formula; space group; case; method; result
O2 S1 Sc2; P6_3/mmc; gap: HSE06, wavelength: 589, thickness: 500; r2SCAN with independent particles and HSE06's gap; high-frequency dielectric constant ε∞ in the independent-particle approximation 5.55
Bi3O2SI3; P4mm; -; r2SCAN+rVV10; electron effective mass m* 0.30 m_0
cesium niobium oxide (Cs3NbO4); I-42m; -; DFT (r2SCAN); volume per atom 26.0 Å3/atom
rubidium sodium oxide (RbNaO); P4/nmm; -; DFT (r2SCAN); volume per atom 17.8 Å3/atom
lithium zinc vanadium oxide (LiZnVO4); Cmcm; -; hybrid DFT (HSE06); calculated minimum direct band gap 4.64 eV
copper mercury tin sulfide (Cu2HgSnS4); I-42m; -; hybrid DFT (HSE06); volume per atom 21.6 Å3/atom
As1 In2 O12 P3; P6_3; -; DFT (r2SCAN); calculated E_gap 4.39 eV
N1 O1 Sc2; P4/mmm; -; phonons alone in PBEsol, at 300 K; electron λ_mfp(300 K) 10.4 nm
Br2 F1 Sn1 Tl1; Imm2; -; r2SCAN+rVV10; total magnetic moment per atom 0.00 μB per atom
zirconium rhenium telluride (Zr6ReTe2); P-62m; -; isotropic Eliashberg theory in PBEsol; superconducting transition temperature from isotropic Eliashberg theory 5.7 K
copper oxide (Cu2O); Pn-3m; temperature: 300; Boltzmann equation in PET-MAD, on a structure that the potential relaxed and DFT didn't; "relative coherence contribution to the lattice thermal conductivity at 300 K (BTE, machine-learned potential) 6 %; four-phonon scattering fraction for heat-carrying phonons at 300 K (BTE, MLIP) 32 %; MLIP-BTE mean free path Λ50 at 50% thermal conductivity accumulation at 300 K 6.3 nm"
Cs2B4O7; Fdd2; -; a fit to the RPA's screening (on r2SCAN's bands); screening wave vector 1.36 Å⁻¹
LiAgBr2; R-3m; -; r2SCAN+rVV10; formation energy -1.07 eV per atom
calcium magnesium silicide (Ca3MgSi2); P2_1/m; -; LAK; formation energy -0.43 eV per atom
SrAgP; P63/mmc; -; r2SCAN+rVV10; "mh* along the heaviest direction 0.91 m_0; energy separation between the highest and second-highest valence bands at the VBM k-point 0.00 eV; smallest vertical gap to the next band up among states near the conduction band edge 0.00 eV; minimum VB1–VB2 splitting over states near the VBM 0.00 eV; average effective mass of the heavier carrier 0.55 m_0; contrast in directionality between electrons and holes 1.4"
Br2 Ca3 N2 Sr1; Pm; -; at 1064 nm, r2SCAN carried to HSE06's gap by Miller's rule; "maximum SHG coefficient d for parallel pump and harmonic polarizations at 1064 nm 3.47 pm/V; d_powder(1064 nm) 2.23 pm/V; NLO FOM d²/n³ (phase-matched, 1064 nm) 0.00 pm²/V²; maximum phase-matched d_eff at 1064 nm 0.00 pm/V"